Computed values

Compound; Symmetry; Theory; Remark; Result
monoclinic RuSrSi2; P21/m, monoclinic; r2SCAN; -; "ρ 5.28 g cm⁻³; E_compound − E_competing phases 18 meV per atom; cohesive energy (E_coh) 4.97 eV atom⁻¹; N(EF) 0.38 per eV per atom"
rhombohedral VGaO3; R-3, rhombohedral; r²SCAN+U; -; magnetic moment 0.0 μB/atom
orthorhombic AlYS3; Ama2, orthorhombic; HSE06; -; computed min. direct gap 3.48 eV
GeVF5; C2/c; r²SCAN+U; the magnetic order is undecided; magnetic moment 0.3 μB/atom
tetragonal Co2GdB2; I4/mmm, tetragonal; r²SCAN+DMFT at 600 K with a fixed double counting, paramagnetic, with an assumed rate for phonons; with mostly assumed scattering; "electrical resistivity at 600 K from dynamical mean-field theory 39.9 μΩ-cm; paramagnetic DMFT Seebeck coefficient at 600 K -10 uV/K"
monoclinic Al2CaO4; P21, monoclinic; HSE06; -; computed band-gap energy 6.1 eV
trigonal Ga2Ca2SeS4; P-3m1, trigonal; r²SCAN+rVV10; -; "lattice thermal conductivity along the a axis at room temperature from the Boltzmann transport equation with r2SCAN 10.65 W/m-K; κph(300 K) parallel to b from the Peierls–Boltzmann equation at the r²SCAN level 10.65 W/m-K; c-axis lattice thermal conductivity at room temperature from the Boltzmann transport equation with r2SCAN 1.66 W/m-K; phonon mean free path at 50% cumulative lattice thermal conductivity at room temperature (BTE, r2SCAN) 42.5 nm; r2SCAN-BTE orientationally averaged lattice thermal conductivity at room temperature in the isotopically pure limit 7.79 W/m-K; 4ph scattering rate Γ_4ph normalised by the total rate for heat-carrying modes at room temperature (BTE with r2SCAN force constants) 6.8 %"
cubic Mn4BaCl12; Im-3, cubic; r²SCAN+U+rVV10; -; "largest atomic magnetic moment 4.21 Bohr magnetons; energy advantage of parallel spin alignment over the best alternative arrangement 44 meV per magnetic atom"
orthorhombic Ta2RaO6; Cmcm, orthorhombic; Boltzmann equation in r²SCAN; -; "relative coherence contribution to the lattice thermal conductivity at room temperature (BTE, r2SCAN) 31.41 %; κph anisotropy ratio (max/min, 300 K, r2SCAN-BTE) 3.96; lattice thermal conductivity along the least conductive direction at room temperature (BTE, r2SCAN) 1.21 W/m-K; r2SCAN BTE mode-averaged phonon linewidth normalized by frequency at room temperature 4.41 %; average lattice thermal conductivity at room temperature (r2SCAN) 2.41 W/m-K"
monoclinic Cu2GeS3; -; DD-r²SCANH with spin-orbit coupling; -; DD-r²SCANH Eg(min. direct) − Eg(fundamental) 0.00 eV
orthorhombic GaNiV2 (112) surface; Immm, orthorhombic; r2SCAN; -; γ_surf 2.1 J m⁻²
trigonal Bi2La3Se (10-12) surface; P-3m1, trigonal; PBEsol; -; γ_surf 0.5 J m⁻²
tetragonal HfAmBa2O6; P4/mmm, tetragonal; HSE06; -; "birefringence Δn (λ = 193 nm, HSE06 bands) 0.080; real part of the complex refractive index at 193 nm from HSE06 bands 2.44"
orthorhombic SnCdLi2Se4 (120) surface; Pmn21, orthorhombic; r²SCAN+rVV10; -; γ_surf 0.4 J m⁻²
tetragonal SnCdCuAgSe4; I-4, tetragonal; HSE06; -; computed band-gap energy 0.6 eV
hexagonal InSc3; P63/mmc, hexagonal; r2SCAN; -; "ωp,mid/ωp,max (principal values) 0.90; total solar absorptance of a smooth, flat surface 47 %; T_vis (daylight, 200 nm thick film) 0.00 %; plasmonic quality factor −ε1/ε2 at 555 nm 0.13; reflectance at 555 nm 49 %; ΔR between polarizations at 555 nm 3 points"